formula	space group	system	theory	work function [eV]	measured
hexagonal Sc2Zn3Al	P63/mmc, #194	(10-10) facet, film thickness 4.5 Å	MS-B86bl	3.4	-
trigonal Fe2Co2PtNi	P-3m1, #164	(10-10) facet, film thickness 14.0 Å	r²SCAN+rVV10	4.3	-
tetragonal Fe3Al	I4/mmm, #139	(100) facet, film thickness 10.0 Å	GAM	4.6	-
V	Im-3m	(111) surface, 12.0 Å film	r²SCAN+D3(BJ)	3.8	V (Im-3m): work function 4.12 eV (thermionic)